| Crystal | Space group | System | Functional | Remark | Result |
|---|---|---|---|---|---|
| ordered Cd0.2Zn0.8O | I-4m2 | Bi_{Cd} center, 1/5 substitution | DFT (PBEsol) | - | calculated largest energy gap near the Fermi level 0.897 eV; calculated gap between the highest occupied and lowest unoccupied levels 0.000 eV |
| HfPd2Cu | P4/mmm | - | PET-OMat-S (machine-learned potential) | without LO-TO splitting | highest phonon wavenumber at q = 0 (without LO–TO splitting) 210 cm⁻¹ |